DFT results

Calculations on a substitutional tantalum atom in Pd (6.25% Ta) with r2SCAN+D3(BJ)-ATM yield an electronic density of states near the Fermi level (within about 0.4 eV) of 1.151 states/eV per atom.